[HISS+SOC] orthorhombic In3AlP3As (Amm2): computed lowest direct band-gap energy E_dir = 2.136 eV
[AM05] monoclinic Zn6TeS4Se (Cm): computed lowest direct band-gap energy E_dir = 1.673 eV